Calculated properties

DFT (r2SCAN) predicts that extra H atom at an interstitial site near the amorphous Y$_2$O$_3$/amorphous SiO$_2$ interface (3.7 Å from interface 1 in a-Y$_2$O$_3$, bonded to 1 O for q = +1 and to 3 Y for q = -1) (remark: one site in one model; includes a wider rearrangement of the stack; its depth differs with its charge; the same calculation in HSE06 missed its lab check) has a Fermi level above the amorphous Y$_2$O$_3$ VBM at which charge states +1 and -1 have equal formation energy of 2.23 eV.